Calculated properties

formula & case & functional & remark & zinc 2p core-level binding energy minus its mean value in the film without defects [eV] \\
\hline
a-InGaZnO4 (low density, 5.53 g/cc) & Zn atom (neighbours O at 1.89, 1.93 and 2.14 Å; H at 1.67 Å; nearest metal Zn at 2.80 Å; 1.67 Å from the defect) at an O vacancy holding one H (charge -1; as H on metal; the missing O was bonded to 1 In and 2 Zn; nearest metals Zn at 1.2 Å, In at 1.9 Å, Zn at 2.1 Å, Ga at 3.1 Å and Zn at 3.7 Å) & HSE06 ΔSCF on r²SCAN geometries & not checked against measurements; a learned potential made the glass; metals trap two of the electrons, and in HSE06 such forms are almost never as stable as charge +1; includes a lasting rearrangement of the glass; without the cell's charged background, about 0.2 eV higher per unit of positive charge & 0.14 \\